According to r2SCAN+rVV10, Zn5In4As4Te5 (Imm2) has a D_calc of 5.65 g/cm³ and a cohesive energy (E_coh) of 2.88 eV/atom.

According to PBEsol, cubic Be13Ba (Fm-3c) has a D_calc of 2.89 g/cm³ and a Fermi-level density of states of 0.13 per eV per atom.

At the r2SCAN+rVV10 level, orthorhombic Ir12Th4K5Si12 (Cmmm) shows a D_calc of 7.98 g/cm³, an energy above the convex hull of competing phases of 23 meV atom⁻¹, a cohesive energy (E_coh) of 6.28 eV/atom and a Fermi-level density of states of 0.42 per eV per atom.

At the r²SCAN level, cubic platinum (Im-3m) shows a D_calc of 20.93 g/cm³, an energy above the convex hull of competing phases of 95 meV atom⁻¹, a cohesive energy (E_coh) of 5.59 eV/atom and a Fermi-level density of states of 0.89 per eV per atom. Experimentally, Pt (Fm-3m) has a cohesive energy of 565.3 kJ/mol (atomisation enthalpy). Experimentally, Pt (fcc, Fm-3m) has a density of 21.37 g/cm³.

According to r²SCAN, Pt4CdGa4Si3 (R3m) has a D_calc of 9.91 g/cm³, an energy above the convex hull of competing phases of 36 meV atom⁻¹, a cohesive energy (E_coh) of 4.61 eV/atom and a Fermi-level density of states of 0.30 per eV per atom.

At the r2SCAN+rVV10 level, rhombohedral DyNaSe2 (R-3m) shows a D_calc of 5.70 g/cm³ and an energy above the convex hull of competing phases of -150 meV atom⁻¹.

According to r²SCAN, Mo2Ge2C (P63/mmc) has a D_calc of 7.90 g/cm³, a cohesive energy (E_coh) of 5.33 eV/atom and a Fermi-level density of states of 0.427 per eV per atom.

According to r²SCAN, Y3GaN2 (P63/mmc) has a D_calc of 5.59 g/cm³, an energy above the convex hull of competing phases of 117 meV atom⁻¹, a cohesive energy (E_coh) of 5.57 eV/atom and a Fermi-level density of states of 0.33 per eV per atom.

According to r²SCAN, hexagonal V17ZrB36 (P6/mmm) has a D_calc of 5.24 g/cm³ and an energy above the convex hull of competing phases of 20 meV atom⁻¹.

According to r²SCAN, tetragonal Mn4CrSi2 (P4/nmm) has a D_calc of 6.11 g/cm³, an energy above the convex hull of competing phases of 61 meV atom⁻¹, a cohesive energy (E_coh) of 3.91 eV/atom and a Fermi-level density of states of 0.65 per eV per atom.

At the r2SCAN+rVV10 level, UB6O12 (R-3) shows a D_calc of 3.86 g/cm³, an energy above the convex hull of competing phases of 77 meV atom⁻¹ and a cohesive energy (E_coh) of 6.75 eV/atom.

According to r²SCAN, tetragonal Bi2Rh3Sc2 (I4/mmm) has a D_calc of 9.65 g/cm³, an energy above the convex hull of competing phases of 67 meV atom⁻¹, a cohesive energy (E_coh) of 4.80 eV/atom and a Fermi-level density of states of 0.53 per eV per atom.